{"compound": "anatase TiO2", "space_group": "I41/amd", "system": "Be on Ti's site", "method": "r2SCAN meta-GGA", "remark": "the spin is unsure; this charge state isn't settled", "local moment on the Be atom (charge +4, in its PAW sphere) [μB]": -0.01, "local moment on the Be atom (charge +1, in its PAW sphere) [μB]": -0.01}